Q: What does r2SCAN give for BaCu3S3 in Pm-3n (remark: metallic, and in good metals electrons carry most of the heat)?
A: The ratio of bulk to shear moduli (K/G) is 6.73, the compressional wave velocity is 4.22 km/s, the sound velocity v_T (shear mode) is 1.49 km/s, the average speed of sound is 1.69 km/s, the θ_D is 187 K and the minimum lattice thermal conductivity is 0.56 W/mK.